Calculated properties

[vdW-DF] BVO4 in I-4, +0.8% uniaxial strain along [110] (remark: doubtful): conduction-band effective mass = 2.82 mₑ